Simulation summary

* W₃CrFe₃Ba₃O₁₈ (P3): r2SCAN+U mean atomic volume 13.4 Å³ per atom